Computed values

Cs₃NaS (No. 221) was studied in DFT (PBEsol), where its shear modulus (Hill average) equals 4.40 GPa, its Young's modulus (Hill average) equals 11.20 GPa, its elastic constant C11 equals 20.56 GPa, its elastic constant C12 equals 2.07 GPa and its elastic constant C44 equals 2.54 GPa.
BaPtTe (No. 194) was studied in PET-OMAD-S (machine-learned potential), where its shear modulus (Hill average) equals 27.39 GPa, its Young's modulus (Hill average) equals 71.81 GPa, its elastic constant C11 equals 129.8 GPa, its elastic constant C12 equals 76.82 GPa, its elastic constant C13 equals 34.59 GPa and its elastic constant C33 equals 68.97 GPa.
Within MACE-MPA-0 (machine-learned potential), Ta3W2Nb (Cmm2) is found to have a shear modulus (Hill average) of 63.29 GPa, a Young's modulus (Hill average) of 174.3 GPa, a Poisson's ratio (Hill average) of 0.377, a longitudinal speed of sound in a polycrystal of 4.498 km/s, a transverse speed of sound in a polycrystal of 2.000 km/s and an elastic Debye temperature of 258.5 K.
Within DFT (PBEsol), ordered Cd₀.₅Hg₀.₅Se₀.₇₅Te₀.₂₅ (No. 6) is found to have a shear modulus (Hill average) of 13.51 GPa, a Young's modulus (Hill average) of 37.08 GPa, a Poisson's ratio (Hill average) of 0.372, a longitudinal speed of sound in a polycrystal of 3.104 km/s, a transverse speed of sound in a polycrystal of 1.402 km/s and an elastic Debye temperature of 151.6 K.
Within PET-MAD-S 1.6 (machine-learned potential), Cl₂CsIn (No. 166) is found to have a shear modulus (Hill average) of 6.21 GPa, a Young's modulus (Hill average) of 16.61 GPa, an elastic constant C11 of 24.52 GPa, an elastic constant C12 of 11.56 GPa, an elastic constant C13 of 14.75 GPa and an elastic constant C33 of 21.91 GPa.
Within SevenNet-0 (machine-learned potential), ordered Mg₀.₂₅Hg₀.₂₅Zn₀.₅Te₀.₇₅Se₀.₂₅ (No. 8) is found to have a shear modulus (Hill average) of 13.28 GPa, a Young's modulus (Hill average) of 35.93 GPa, a highest zone-centre vibration of the computed cell of 255.7 cm⁻¹, an energy of mixing from MgHgZn2Se4 and MgHgZn2Te4 in the I-42m structure of 7.934 meV/atom, a Poisson's ratio (Hill average) of 0.353 and a longitudinal speed of sound in a polycrystal of 3.257 km/s.
Within SevenNet-0+D3(BJ) (machine-learned potential), ordered Mg₀.₂₅Cd₀.₂₅Zn₀.₅Te₀.₇₅S₀.₂₅ (No. 8) is found to have a shear modulus (Hill average) of 12.23 GPa, a Young's modulus (Hill average) of 33.79 GPa, a highest zone-centre vibration of the computed cell of 321.1 cm⁻¹, an energy of mixing from MgCdZn2S4 and MgCdZn2Te4 in the Cm structure of 34.21 meV/atom, a Poisson's ratio (Hill average) of 0.381 and a longitudinal speed of sound in a polycrystal of 3.562 km/s.
Within PET-OMat-S (machine-learned potential), Ti2FeCoAl8 (I4/mmm) is found to have a shear modulus (Hill average) of 64.60 GPa, a Young's modulus (Hill average) of 163.9 GPa, an elastic constant C11 of 195.3 GPa, an elastic constant C12 of 77.73 GPa, an elastic constant C13 of 93.27 GPa and an elastic constant C33 of 149.0 GPa.
Within PET-OMat-S (machine-learned potential), ordered La₂PtSi₂.₅Ge₀.₅ (No. 42) is found to have a shear modulus (Hill average) of 51.08 GPa, a Young's modulus (Hill average) of 128.5 GPa, a highest zone-centre vibration of the computed cell of 393.5 cm⁻¹, an energy of mixing from La2PtGe3 and La2PtSi3 in the Pmm2 structure of -3.910 meV/atom, a Poisson's ratio (Hill average) of 0.257 and a longitudinal speed of sound in a polycrystal of 4.663 km/s.
Within PET-OMat-S (machine-learned potential), IrAlF6 (R-3) is found to have a shear modulus (Hill average) of 37.82 GPa, a Young's modulus (Hill average) of 86.72 GPa, an elastic constant C11 of 83.97 GPa, an elastic constant C12 of -9.51 GPa, an elastic constant C13 of 37.69 GPa and an elastic constant C33 of 101.0 GPa.
Within PET-OMat-S (machine-learned potential), Ca₂O₅RbTa (No. 71) is found to have a shear modulus (Hill average) of 56.75 GPa, a Young's modulus (Hill average) of 144.8 GPa, a Poisson's ratio (Hill average) of 0.276, a longitudinal speed of sound in a polycrystal of 5.917 km/s, a transverse speed of sound in a polycrystal of 3.292 km/s and an elastic Debye temperature of 442.3 K.
Within SevenNet-l3i5 (machine-learned potential), HfN₄Zr₂ (No. 8) is found to have a shear modulus (Hill average) of 94.85 GPa, a Young's modulus (Hill average) of 240.2 GPa, a highest zone-centre vibration of the computed cell of 673.9 cm⁻¹, an energy of mixing from Hf3N4 and Zr3N4 in the C2/m structure of -2.365 meV/atom, a Poisson's ratio (Hill average) of 0.266 and a longitudinal speed of sound in a polycrystal of 6.417 km/s.